Computed values

formula, symmetry, method, remark, formation energy per atom [eV atom⁻¹]
SnGe4, R3m, hybrid DFT (HSE06), doubtful: it includes the strain energy of another functional's geometry, 0.05
V3ZnC2, "P6_3/mmc, #194", PET-MAD-S 1.6 (machine-learned potential), -, -0.54
HfPd3Au2, "Cmmm, #65", RPA@PBEsol, doubtful: it includes the strain energy of another functional's geometry, -0.60
SrAu2Al2, "I4/mmm, #139", DFT-PBEsol, -, -0.66
TaAg2Al3, "P4mm, #99", MACE-MPA-0 (machine-learned potential), -, -0.03
MgZn7S4Se4, "P3m1, #156", DFT-PBEsol, -, -0.79
Zr3RhAl3Sn2, "P-62m, #189", DFT (LDA), -, -0.60
Ag2GeTe3, "Cmc2_1, #36", hybrid DFT (HSE06), -, -0.15
RbFeTe2, "C2/c, #15", DFT-PBEsol, -, -0.43
Be2Cl3I, Cm, rVV10, -, -1.40
TaV7W2Cr2, "I4mm, #107", hybrid DFT (HSE06), -, 0.14
Ta3WN4, "P-6m2, #187", rev-vdW-DF2, -, -1.06